Calculated properties

With r²SCAN, we obtain for a filled skutterudite LaRu$_{4}$Sb$_{12}$(110) slab (2 Sb termination above Ru$_{2}$Sb$_{2}$) a work function of 4.76 eV.

With r²SCAN, we obtain for Pd3Te4 in C2/m a nearest-neighbour bond length d(Pd–Te) of 2.71 Å.

Calculations on P on S's site in orpiment (As2S3) in P21/c (site 4e at 0.17 0.1 0.15) with r2SCAN+rVV10 with HSE06 band edges yield a N$_{unpaired}$ (q = +1) of 0.00, a N$_{unpaired}$ (q = 0) of 1 and a N$_{unpaired}$ (q = -1) of 0.00.

With r²SCAN, we obtain for the (011) surface of YAg2CuF8 in P-1 (ending in AgF over F) a work function of 6.56 eV.

With HSE06, we obtain for a V$_\text{Ge}$ center in chalcopyrite MgGeAs$_{2}$ (remark: further charges may be stable) an E(+2/0) - E$_{VBM}$ of 0.31 eV, an E$_{CBM}$ - E(+2/0) of 1.22 eV, an E(0/−2) - E$_{VBM}$ of 1.40 eV and an E$_{CBM}$ - E(0/−2) of 0.13 eV.

With HSE06, we obtain for a V$_\text{O}$ center in hexagonal YInO$_{3}$ in P6$_{3}$cm, No. 185 (site 6c at 0.31 0 0.1) (remark: further charges may be stable) an emission linewidth at 300 K for hole capture by the +1 charge state of 0.63 eV.

With r2SCAN+rVV10, we obtain for a KSn$_{2}$Br$_{5}$(001) slab in I4/mcm, No. 140 (half a layer of Sn$_{2}$Br termination above 2 Br, from the bulk band edges) a valence band maximum below the vacuum level of 6.08 eV.

With HSE06, we obtain for a CaNb$_{2}$O$_{3}$(PO$_{4}$)$_{2}$(010) slab in C2/c, No. 15 (2 O termination above 2 O, from the bulk band edges) a CBM depth below vacuum of 5.25 eV.

Calculations on YPSe$_{2}$S$_{2}$ in P$\bar{1}$, No. 2 with r2SCAN+rVV10 yield an E$_{exf}$ of 13.5 meV/Å^2, an E$_{exf}$ of 50 meV atom⁻¹, an ionisation energy I of the free-standing layer of 6.47 eV and an electron affinity of the monolayer of 4.46 eV.

Calculations on O$_\text{N}$-O$_\text{N}$ in w-AlN with HSE06 yield a metastable E(+2/+1) - E$_{VBM}$ of 4.37 eV, a metastable E$_{CBM}$ - E(+2/+1) of 1.23 eV, a metastable E(+1/0) - E$_{VBM}$ of 4.15 eV, a metastable donor ionization energy (+1/0) of 1.45 eV, a metastable acceptor ionization energy (0/−1) of 5.48 eV and a metastable E$_{CBM}$ - E(0/−1) of 0.12 eV.

Calculations on a configurationally random alloy of Sb$_{2}$S$_{1.875}$Se$_{1.125}$ in Pnma, No. 62 with HSE06 yield a calculated E$_{gap}$ of 1.67 eV.

Calculations on a CrF$_{5}$(010) slab in Pbcm, No. 57 (half a layer of F termination above F) with r2SCAN+U+rVV10 yield an outward relaxation of surface F atoms relative to the slab center of -0.22 Å.